compound, method, work of adhesion (at most twice the metal's surface energy) [J/m²]
Ta-terminated Ta₂B(001)–TiN(001) interface, r2SCAN+rVV10, 3.17